formula & symmetry & theory & result \\
\hline
Li4CuCl5 & R3m & r2SCAN+rVV10, averaged at 300 K & direction-averaged hole mass 2.45 m0 \\
hexagonal perovskite Ba$_5$Ta$_4$O$_{15}$ & - & DFT-r2SCAN & high-frequency dielectric constant ε$_∞$ 4.39; lowest optical phonon frequency at Γ 66 cm-1; highest Γ-point phonon frequency including LO–TO splitting 867 cm-1; average frequency ω$_{avg}$ of the polar lattice vibrations 113 cm-1 \\